Simulation summary

According to r²SCAN, Ba₁₆PbPt₇O₂₄ in Amm2 has a mean atomic volume of 18 Å3/atom.
According to HSE, Zn₂InNbN₄ in Pm has a calculated band gap of 1.8 eV.